Zr₂TiVS₈ in P2/m, sulfur-site chlorine (site 4 of 4), 1 out of 16
functional: PBEsol+DMFT
remark: doubtful: differences from other cells or methods may come from unequal k-meshes, smearings or other settings
largest lasting moment of a d shell in the paramagnet: 1.926 μB
largest instantaneous moment of a d shell: 2.351 μB

2H-SiC in P6₃mc, silicon-site gold, dopant: Au, 4.17%
functional: HSE06
calculated widest gap near the Fermi level: 1.470 eV
calculated gap between filled and empty levels: 1.128 eV
net spin moment of the cell: 3 μB
largest spin moment on one atom: 0.590 μB
measured: undoped SiC (2H, P63mc): band gap 3.2 eV

CoPdNi₄ in P3m1, (11-20)-oriented surface, t_film = 6.3 Å
functional: HSEsol
remark: doubtful: it includes the strain energy of another functional's geometry
surface energy: 1.66 J/m2

Ti₂MoFe in P4/mmm, (1 1 0)-oriented surface, t_film = 8.5 Å
functional: HISS
remark: doubtful: it includes the strain energy of another functional's geometry
surface energy: 2.89 J/m2

ZrPdGe in P2₁/m
functional: PBEsol
bulk modulus: 168 GPa

Pt3Sn4 in R-3m, neutral Pt vacancy (next to 1 Pt and 7 Sn), 28-atom cell
functional: r2SCAN
mean outward shift of the defect site's first shell of neighbours: -0.072 Å
largest shift of a host atom: 0.160 Å

Zr₂PtGe in P2₁/m, (0 1 0)-oriented surface, t_film = 5.9 Å
functional: r2SCAN
density of states within about 0.2 eV of the Fermi level: 0.813 states/eV per atom

ZnGa5O8 in I-4m2, neutral H interstitial, 28-atom cell, from the pure elements
functional: HSE06
remark: doubtful: it includes the strain energy of another functional's geometry
formation energy: 0.32 eV

AgCuFe₂O₄ in P-6m2
functional: HISS
calculated widest gap near the Fermi level: 2.289 eV
calculated gap between filled and empty levels: 2.289 eV
largest spin moment on one atom: 4.241 μB

La₁₀Ag₈ZnCu in I4/mmm
functional: r2SCAN
volume: 27.3 Å³/atom

CdZn₂STe₂ in I-4m2, (1 0 0)-oriented surface, t_film = 8.4 Å
functional: rMS-RPBEl
electron affinity: 3.68 eV

YPd₃Au₄ in Immm, (1 0 0)-oriented surface, t_film = 9.9 Å
functional: r2SCAN+SOC
density of states within about 0.2 eV of the Fermi level: 0.358 states/eV per atom